Computed values

| Compound | Symmetry | Case | Method | Remark | Result |
|---|---|---|---|---|---|
| gas-phase DI channel e⁻ + GaClBr$_2$ → 2e⁻ + GaBr$_2$⁺ + Cl | - | - | B2GP-PLYP-D3(BJ)//ωB97X-D3(BJ) | not checked against measurements | thermochemical threshold at 0 K 11.80 eV |
| NH$_3$* + O* → NH$_2$* + OH* on Ru(0001) (7.9 O/nm² precoverage) | - | periodic surface cell of 1.02 square nanometres | optB88-vdW//rev-vdW-DF2 | not checked against measurements | energy change of the surface reaction, each species adsorbed on its own 0.71 eV |
| amorphous In-Ga-Zn oxide (In:Ga:Zn = 2:1:2) | - | O atom (bonded to 1 In and 2 Ga; 2.86 Å from the defect) at interstitial H (charge -1; as H on metal; nearest metals Ga at 1.6 Å, Ga at 2.1 Å, Zn at 2.9 Å, Ga at 3.2 Å and Ga at 3.2 Å) | r²SCAN | not checked against measurements; a learned potential made the glass; usually not the lowest form at this charge; without the cell's charged background, about 0.2 eV higher per unit of positive charge; with the core hole its sign may differ | O 1s BE shift (initial state only) vs. mean O BE of the defect-free film 0.28 eV; defect-induced initial-state shift in the O 1s binding energy of the same atom 0.00 eV |
| amorphous InGaZnO4 | - | O atom (neighbours Ga at 1.79 Å (which has 4 O), Zn at 1.90 Å (5 O), Zn at 2.05 Å (5 O)), defect-free, quenched sample 3, 1 eV broadening, energy scale calibrated to ZnO's measured peak | r2SCAN with a full core hole | such values missed their lab check; a learned potential made the glass | O K-edge absorption threshold (taken at a cross-section of 0.25 Mb) 531.82 eV; O K-edge absorption centroid position in the 528–548 eV window 538.82 eV; energy of the 1st of 4 peaks in the oxygen K-edge X-ray absorption spectrum 534.2 eV; O K-edge absorption peak energy (2nd of 4 peaks) 539.0 eV; position of the 3rd of 4 oxygen K-edge X-ray absorption peaks 542.9 eV; 4th peak energy in O K-XANES (of 4 peaks) 544.9 eV |
| amorphous In-Ga oxide (In:Ga = 3:1) | - | In atom (bonded to 5 O and 1 H; to 6 O without the defect; 2.03 Å from the defect) at an O vacancy holding two H (charge 0; as two H on metals; the missing O was bonded to 3 In; nearest metals In at 1.9 Å, In at 2.1 Å, In at 2.1 Å, In at 3.7 Å and In at 3.7 Å) | HSE06 on r2SCAN geometries | such values missed their lab check, which had only other elements; a learned potential made the glass | ¹¹⁵In NMR quadrupolar coupling parameter C_Q -143 MHz |
| Σ17 (410) symmetric tilt CSL boundary about the [001] axis in fcc Ir | - | - | PBEsol | not checked against measurements | interfacial work of separation 4.80 J m⁻² |
| monoclinic HfO2 | P21/c | N on O's site next to a vacancy of O, charge 0, spin 1/2, on the O site with 4 Hf at a mean 2.20 Å and the O site with 3 Hf at a mean 2.08 Å, about C1 symmetry, nucleus: N with 4 Hf at 2.08 to 2.20 Å, part of the defect, 4.38 Å from the atom with the most spin | r2SCAN on HSE06 geometries | the sign means little, as η is near 1 | quadrupolar coupling constant C$_Q$ for nitrogen-14 0.76 MHz |
| zinc-blende InP | - | fluorine atom occupying a phosphorus lattice site (FP), charge state +2, off-center F, free-carrier scattering neglected | r2SCAN + T-matrix and Boltzmann transport | this method missed its lab check on dopants that give free carriers; the defect's scattering is probably a little low; rough, as a distortion around the defect is nearly unstable | lattice thermal conductivity at room temperature for a defect concentration of 1 × 10¹⁷ cm⁻³ 61.5 W m-1 K-1; lattice thermal conductivity at room temperature for a defect concentration of 1 × 10¹⁸ cm⁻³ 51.0 W m-1 K-1; lattice thermal conductivity (LTC) with 1 × 10^19 defects/cm^3 at room temperature 31.7 W m-1 K-1; κ$_L$ at room temperature with 1 × 10²⁰ defects/cm³ 13.6 W m-1 K-1 |